DFT results

Calculations on monoclinic Au2SrBa3O4Br2 (Cm) (keeping the Ba3SrAu2O4I2 lattice) with GGA-PBEsol yield a static permittivity of 10.4. Calculations on monoclinic AsSeF (P21/m) with r²SCAN (remark: doubtful) yield a mean electron mass of 0.54 m_e.